First-principles data

Q: What does DFT-r2SCAN give for the BeSb–alumina interface (remark: a learned potential made the glass; this method failed a lab check: effective work function on HfO₂)?
A: The effective work function is 3.89 eV.

Task: estimate the r2SCAN+rVV10 result for ScAlN₂ (010) [wurtzite (10-10)] with a Cu₃Sn (100) overlayer (remark: this method failed a lab check: work of separation).
Answer: work of separation 1.79 J/m²

Task: estimate the r2SCAN+rVV10 result for copper gallium diselenide (110) with a silver iodide (110) overlayer.
Answer: work of separation 0.301 J/m², shortest distance across 2.61 Å and interface dipole 0.0858 eV

Task: estimate the r2SCAN+rVV10 result for NaInSe₂ (101̄4) with a magnesium sulfide (100) overlayer.
Answer: work of separation 0.350 J/m², shortest distance across 2.93 Å and interface dipole 0.0465 eV

Task: estimate the r2SCAN+rVV10 with HSE06 band edges result for protactinium nitride (111) on top of strontium sulfide (100) (remark: this method failed a lab check: a barrier's change between two metals on one substrate).
Answer: electron barrier 0.131 eV and hole barrier 3.29 eV

Task: estimate the HSE06 with r2SCAN's spin-orbit shift result for the 2D heterostructure ZrSSe/zirconium disulfide.
Answer: theoretical lower sheet's gap 1.98 eV and theoretical upper sheet's gap 1.38 eV

Task: estimate the r2SCAN+rVV10 with HSE06 band edges result for the 2D heterostructure CdPSe₃/Bi₂Te₂Se (remark: this method failed a lab check: barrier for holes).
Answer: hole barrier from the lower sheet into the upper 0.598 eV

Q: What does r2SCAN+rVV10 give for gallium arsenide (110) with an YZn (110) overlayer?
A: The shortest distance across is 2.58 Å and the interface dipole is -0.629 eV.

Task: estimate the r2SCAN+rVV10 result for R3m Ga3PO7(11-20) on P63/mmc AgAlO2(11-20).
Answer: work of separation 2.34 J/m², shortest distance across 1.83 Å and interface dipole 0.437 eV

Task: estimate the r2SCAN+rVV10 with HSE06 band edges result for Cmce FeSi2(010) on I4122 CdAs2(100).
Answer: valence offset (film less substrate) 0.467 eV and conduction offset (film less substrate) 1.18 eV

Q: What does r2SCAN+rVV10 give for SrN₆ (011) with a barium orthostannate (001) overlayer?
A: The work of separation is 0.302 J/m², the shortest distance across is 2.77 Å and the interface dipole is -0.769 eV.

Task: estimate the DFT-r2SCAN result for ordered In₀.₅Ga₁.₅O₃ in P1̄.
Answer: volume 11.4 Å³/atom

Q: What does r2SCAN+rVV10 give for CZTS (100) with a calcium titanate (010) overlayer?
A: The work of separation is 0.707 J/m², the shortest distance across is 1.69 Å and the interface dipole is -2.79 eV.

Q: What does r2SCAN+rVV10 with HSE06 band edges give for sodium bromide (100) on a sodium fluoride (100) substrate?
A: The valence offset (film less substrate) is 1.96 eV and the conduction offset (film less substrate) is -1.54 eV.

Q: What does r2SCAN+rVV10 give for P-3m1 SnSe2(0001) on Fm-3m BaTe(100)?
A: The work of separation is 0.342 J/m², the shortest distance across is 3.44 Å and the interface dipole is 0.902 eV.

Q: What does r2SCAN+rVV10 give for Pb(111) on GeO2(101) (rutile structure) (remark: this method failed a lab check: a work of adhesion's change between two substrates)?
A: The work of separation is 0.740 J/m², the work of adhesion (at most twice the metal's surface energy) is 0.739 J/m² and the contact angle is 54.0 degrees.

Q: What does r2SCAN+rVV10 with HSE06 band edges give for vanadium (110) on top of c-BN (110) (remark: this method failed a lab check: a barrier's change between two metals on one substrate)?
A: The electron barrier is 2.77 eV and the hole barrier is 3.02 eV.

Q: What does r2SCAN+rVV10 give for Ba₂Bi₂O₅ (011) with a potassium (100) overlayer (remark: this method failed a lab check: work of separation)?
A: The work of separation is 0.561 J/m².

Task: estimate the r2SCAN+rVV10 result for Pnnm CuSe2(010) on Ibam Ba2ZnAs2(110) (remark: this method failed a lab check: work of separation).
Answer: work of separation 0.874 J/m²

Q: What does r2SCAN+rVV10 give for lead sulfide (110) with a LiTl (110) overlayer (remark: this method failed a lab check: work of separation)?
A: The work of separation is 0.961 J/m².

Q: What does r2SCAN+rVV10 with HSE06 band edges give for P-4m2 AlGaAs2(100) [zincblende (110)] on P4/nmm SnO(001)?
A: The valence offset (film less substrate) is -0.130 eV and the conduction offset (film less substrate) is 1.38 eV.

Task: estimate the r2SCAN+rVV10 result for ScPt (110) with a TiGa₃ (101) overlayer.
Answer: work of separation 2.71 J/m², shortest distance across 2.45 Å and contact potential 0.830 eV

Task: estimate the r2SCAN+rVV10 result for R-3m NaScO2(10-14) on P42/mnm SnO2(110).
Answer: work of separation 1.68 J/m², shortest distance across 2.06 Å and interface dipole -2.87 eV

Task: estimate the r2SCAN with hybrid band edges result for the La₀.₇Si₀.₃O₁.₆₅–4H-SiC interface (remark: a learned potential made the glass).
Answer: hole barrier 1.40 eV

Task: estimate the r2SCAN+rVV10 with HSE06 band edges result for silver aluminum telluride (110) on a gallium antimonide (110) substrate.
Answer: valence offset (film less substrate) -0.863 eV and conduction offset (film less substrate) 0.484 eV

Task: estimate the r2SCAN+rVV10 with HSE06 band edges result for monolayer WSSe (Se side down) on Ti(0001) (remark: this method failed a lab check: a barrier's change between two contacts, against spectra).
Answer: electron barrier 0.900 eV and hole barrier 1.03 eV

Task: estimate the r2SCAN+rVV10 result for Ru(0001) on TiO2-ended SrTiO3(001) (cubic perovskite structure) (remark: this method failed a lab check: a work of adhesion's change between two substrates).
Answer: work of separation 1.93 J/m², work of adhesion (at most twice the metal's surface energy) 1.93 J/m² and contact angle 114 degrees

Task: estimate the r2SCAN+rVV10 result for the 2D heterostructure PtTeS/ZrSeS.
Answer: binding energy 14.4 meV/Å², spacing 3.21 Å and interface dipole 0.0681 eV

Task: estimate the r2SCAN+rVV10 result for Ir(111) on LaAlO3(11−20) (rhombohedral perovskite structure).
Answer: spacing 2.03 Å

Task: estimate the r2SCAN+rVV10 result for InPS₄ (100) with a hafnium disulfide (0001) overlayer.
Answer: work of separation 0.145 J/m², shortest distance across 3.33 Å and interface dipole 0.0905 eV

Q: What does r2SCAN with HSE06 band edges give for the Co₃Al–alumina interface (remark: a learned potential made the glass; doubtful)?
A: The hole barrier is 4.35 eV.

Task: estimate the r2SCAN+rVV10 with HSE06 band edges result for the 2D heterostructure Mo₀.₇₅W₀.₂₅S₂/tungsten disulfide (remark: this method failed a lab check: barrier for holes).
Answer: hole barrier from the lower sheet into the upper 0.290 eV